When PdIr4La6 (space group I-42m) is calculated with r2SCAN, the electrons per atom (filled shells, Pd 4d) is 9.2 and the band centre from the Fermi level (filled shells, Pd 4d) is -3.55 eV.
When Fe2YLaSi2 (space group P4mm) is calculated with r2SCAN, the electrons per atom (filled shells, La 5d) is 2.4, the band centre from the Fermi level (filled shells, La 5d) is -2.18 eV, the electrons per atom (filled shells, La 4f) is 0.2, the band centre from the Fermi level (filled shells, La 4f) is -1.70 eV, the electrons per atom (filled shells, Y 4d) is 2.1 and the band centre from the Fermi level (filled shells, Y 4d) is -2.28 eV.
We ran r2SCAN on ZrSi2O6 (space group C2/c) and found that its electrons per atom (filled shells, Zr 4d) is 1.7, its band centre from the valence band top (filled shells, Zr 4d) is -3.15 eV, its electrons per atom (filled shells, Si 3p) is 0.9, its band centre from the valence band top (filled shells, Si 3p) is -4.14 eV, its electrons per atom (filled shells, O 2p) is 5.1 and its band centre from the valence band top (filled shells, O 2p) is -2.35 eV.
We ran r2SCAN on L10 PtNi and found that its electrons per atom (filled shells, Ni 3d) is 8.7, its band centre from the Fermi level (filled shells, Ni 3d) is -2.04 eV, its electrons per atom (filled shells, Pt 5d) is 9.0 and its band centre from the Fermi level (filled shells, Pt 5d) is -3.72 eV.
When AlNi14Cr (space group P4/mmm) is calculated with r2SCAN, the electrons per atom (filled shells, Cr 3d) is 5.0, the band centre from the Fermi level (filled shells, Cr 3d) is -2.60 eV, the electrons per atom (filled shells, Ni 3d) is 8.8, the band centre from the Fermi level (filled shells, Ni 3d) is -2.28 eV, the electrons per atom (filled shells, Al 3p) is 2.6 and the band centre from the Fermi level (filled shells, Al 3p) is -4.40 eV.
When C7H4CuN4O3 (space group P-1) is calculated with r2SCAN+rVV10, the electrons per atom (filled shells, N 2p) is 3.7, the band centre from the valence band top (filled shells, N 2p) is -4.41 eV, the electrons per atom (filled shells, H 1s) is 0.4 and the band centre from the valence band top (filled shells, H 1s) is -8.46 eV.
We ran r2SCAN on Sr3Ir2Ge4 (space group C2/m) and found that its electrons per atom (filled shells, Ir 5d) is 8.2, its band centre from the Fermi level (filled shells, Ir 5d) is -2.91 eV, its electrons per atom (filled shells, Ge 4s) is 1.6, its band centre from the Fermi level (filled shells, Ge 4s) is -8.68 eV, its electrons per atom (filled shells, Ge 4p) is 3.2 and its band centre from the Fermi level (filled shells, Ge 4p) is -2.84 eV.
We ran r2SCAN on YbCmO4 (space group R-3m) and found that its electrons per atom (filled shells, Yb 5d) is 1.1, its band centre from the Fermi level (filled shells, Yb 5d) is -3.23 eV, its electrons per atom (filled shells, Yb 4f) is 13, its band centre from the Fermi level (filled shells, Yb 4f) is -1.69 eV, its electrons per atom (filled shells, Cm 6d) is 1.3 and its band centre from the Fermi level (filled shells, Cm 6d) is -3.63 eV.
When FeW2B2 (space group Immm) is calculated with r2SCAN, the electrons per atom (filled shells, W 5d) is 4.9, the band centre from the Fermi level (filled shells, W 5d) is -3.83 eV, the electrons per atom (filled shells, Fe 3d) is 6.8, the band centre from the Fermi level (filled shells, Fe 3d) is -2.77 eV, the electrons per atom (filled shells, B 2p) is 2.6 and the band centre from the Fermi level (filled shells, B 2p) is -5.25 eV.
When dhcp palladium (space group P6_3/mmc) is calculated with r2SCAN, the electrons per atom (filled shells, Pd 4d) is 9.2 and the band centre from the Fermi level (filled shells, Pd 4d) is -2.58 eV.
When Ir2B (space group P6_3/mmc) is calculated with r2SCAN, the electrons per atom (filled shells, Ir 5d) is 7.8, the band centre from the Fermi level (filled shells, Ir 5d) is -3.94 eV, the electrons per atom (filled shells, B 2p) is 2.4 and the band centre from the Fermi level (filled shells, B 2p) is -5.60 eV.
When Cu3O2(AsF6) (space group C2/m) is calculated with r2SCAN+U+rVV10, the electrons per atom (filled shells, O 2p) is 5.2, the band centre from the Fermi level (filled shells, O 2p) is -3.39 eV, the electrons per atom (filled shells, F 2p) is 5.4 and the band centre from the Fermi level (filled shells, F 2p) is -6.35 eV.
We ran r2SCAN+U on Ce2(SeO3)3 (space group Pnma) and found that its electrons per atom (filled shells, Ce 5d) is 1.0, its band centre from the valence band top (filled shells, Ce 5d) is -5.01 eV, its electrons per atom (filled shells, Ce 4f) is 1.2, its band centre from the valence band top (filled shells, Ce 4f) is -0.23 eV, its electrons per atom (filled shells, Se 4p) is 2.0 and its band centre from the valence band top (filled shells, Se 4p) is -6.60 eV.
When BiSnMg2 (space group P4/mmm) is calculated with r2SCAN+rVV10, the electrons per atom (filled shells, Bi 6p) is 4.0 and the band centre from the Fermi level (filled shells, Bi 6p) is -3.27 eV.
We ran r2SCAN on Pt9Y2Sb (space group P4/mmm) and found that its electrons per atom (filled shells, Sb 5p) is 3.0 and its band centre from the Fermi level (filled shells, Sb 5p) is -5.90 eV.
When Ni6GaSb (space group P4/mmm) is calculated with r2SCAN, the electrons per atom (filled shells, Ni 3d) is 8.9, the band centre from the Fermi level (filled shells, Ni 3d) is -1.93 eV, the electrons per atom (filled shells, Ga 4s) is 1.3, the band centre from the Fermi level (filled shells, Ga 4s) is -7.47 eV, the electrons per atom (filled shells, Ga 4p) is 2.5 and the band centre from the Fermi level (filled shells, Ga 4p) is -4.31 eV.